DFT results

compound, space group, case, lab value, theory, result
Ca2NbO4, Pbca, (0 0 1) surface plane, -, r2SCAN+rVV10, work function 2.38 eV
Cu2GaBS4, I-4, (100) surface, -, r²SCAN, surface energy 1.00 J/m²
V2MoRu, Fm-3m, -, -, r²SCAN, volume 13.8 Å³ per atom
Mg3CdS4, Pmn2_1, (2 1 0) surface plane, -, r²SCAN, surface energy 0.58 J/m²
TaAl7, Fm-3m, -, -, r²SCAN, bulk modulus 114 GPa
Pt3Ge4IrSe4, P1, -, -, r2SCAN+rVV10, calculated band gap 0.00 eV
BeSiSb2, I-42d, -, -, r2SCAN+rVV10, shear modulus 45 GPa; Young's modulus 109 GPa
MgMnO3, R-3, -, -, r²SCAN, formation energy -2.46 eV per atom
Li3Cu8, P-1, -, -, r²SCAN, formation energy -0.01 eV per atom
BIBO, C2, -, -, "derived from HSE06, and from the study of self-trapping (r2SCAN+rVV10, with the carrier's self-interaction removed), with any spin-orbit correction", "calculated band gap, with any spin-orbit shift, less the depth of the self-trapped electron's level 3.08 eV"
BaPd3S4, Pm-3n, -, -, r2SCAN+rVV10, formation energy -0.85 eV per atom
Sn5W8O22, P6_3/m, -, -, HSE, calculated band gap 2.37 eV
indium metal, Fm-3m, (1 1 0) surface plane, In (I4/mmm): mean surface energy = 0.6 J/m², r²SCAN, surface energy 0.38 J/m²
zinc carbodiimide, I-42d, -, -, "the study of doping limits (r2SCAN, against HSE06's band edges)", n-type doping limit below the conduction-band bottom 0.80 eV; p-type doping limit above the valence-band top 1.35 eV
Sn8Ge15RuO48, P1, -, -, r²SCAN, shear modulus 47 GPa; Young's modulus 118 GPa
Ca2BiF2, I4/mmm, (1 0 2) surface plane, -, r²SCAN, work function 3.34 eV